Computed values

1. Bi4Co6O19 (R3): r2SCAN+U plasma frequency 0.65 eV, rms electron group velocity at EF 0.96 ×10⁵ m/s, product of resistivity and mean free path 120 ×10⁻¹⁶ Ω m², min. plasma freq. 0.58 eV, maximum plasma energy ħω_p 0.76 eV, resistivity–mean free path product along the best axis 87.2 ×10⁻¹⁶ Ω m²
2. Sr2NiIr3Si4 (No. 115): r2SCAN cell volume per atom 17.4 Å^3/atom
3. ScZr2Ir3 (No. 164): r2SCAN first-neighbor distance r(Zr–Ir) 2.81 Å, first-neighbor distance r(Sc–Ir) 2.83 Å
4. AsTe (No. 139): HSE06 calculated band-gap energy 0.00 eV